Simulation summary

Co3Pb2S2 (space group R-3m) by optB88-vdW => energy of formation -0.30 eV/atom
WSi (space group P-6m2) by DFT (LDA) => resistivity times mean free path, ρλ (in the basal plane) 20.62 10⁻¹⁶ Ω m², resistivity times mean free path, ρλ (along c) 13.72 10⁻¹⁶ Ω m²
AgNiAsBr (space group R3m), pressurized to 3 GPa by DFT-PBEsol => density of states within about 0.2 eV of the Fermi level 0.623 states/eV per atom, mean Fermi velocity 3.436 10⁵ m/s
Li4PCl (space group R-3m) by GW (G0W0@PBE) => theoretical band gap 1.88 eV
Cd2NiWO6 (space group R-3) by PBE+U => lattice constant a 5.496 Å, lattice constant c 13.79 Å
HfVSe4 (space group P-3m1), under biaxial strain of -2% in the (0001) plane by PBE+D3(BJ) => lattice constant a 3.486 Å, lattice constant c 23.84 Å, density 7.218 g/cm³, mean distance to the nearest neighbour 2.567 Å, shortest distance from Hf to its first shell of neighbours 2.626 Å, longest distance from Hf to its first shell of neighbours 2.628 Å
ordered InTe0.5Se0.5 (space group R3m) by PET-OMAD-S+D3(BJ) (machine-learned potential) (remark: without LO-TO splitting) => top optical phonon 214 cm-1
Nb2SiN (space group P4/mmm) by DFT-PBE => lowest optical phonon at the zone centre (negative if imaginary) -166.0 cm⁻¹
LaAgV2O6 (space group P4/mmm) by MACE-MPA-0 (machine-learned potential) => bulk modulus 183 GPa
TiNbC2 (space group P4/mmm) by DFT-PBE => volume 10.7 Å³/atom
MoHfCN (space group P4/mmm) by SevenNet-l3i5 (machine-learned potential) => volume 11.4 Å³/atom
CdGeCS (space group Pmm2) by PET-MAD-S 1.6 (machine-learned potential) => bulk modulus 92 GPa
InCu7O4 (space group R-3m), pressurized to 4 GPa by PBE+U+D3(BJ) => theoretical band gap 0.16 eV
Mo4GaSe8 (space group F-43m), +1% biaxial strain in the (111) plane by DFT-PBEsol (remark: doubtful: the cells may differ in a second way, such as a distortion that only some of them made, so their differences needn't come from the stated change) => net moment 0.07 μB/atom
W2TeO9 (space group Cmmm), -3.6% uniaxial strain along [100] by DFT-PBE => volume 14.7 Å³/atom
K2Fe2O3 (space group I213) by PBE+U => largest spin moment on one atom 3.650 μB